Calculated properties

baddeleyite-type HfO2, B_Hf, charge +1, spin 1, about C1 symmetry, nucleus: Hf with 7 O at 2.03 to 2.20 Å, 4.39 Å from the atom with the most spin; r2SCAN on HSE06 geometries (remark: a lower, rearranged state exists; the isotropic part lacks core polarization); A_iso(¹⁷⁷Hf) -11.7 MHz; axial hyperfine constant b of hafnium-177 with A∥ = a + 2b -0.36 MHz